r2SCAN+rVV10 run on individual Nb atom on an uncovered InAs(110) substrate (remark: functionals disagree on its spin) finished: shortest adatom–As bond length at the saddle point of the hop with the lowest activation energy = 2.50 Å, adatom height at the transition state of the easiest hop, relative to the clean surface's outermost atom = -0.18 Å, atoms-in-molecules (AIM) charge at the saddle point of the minimum-barrier hop = 0.78 e, unsigned Hirshfeld spin moment of the adatom in the transition state for the easiest hop = 2.35 μB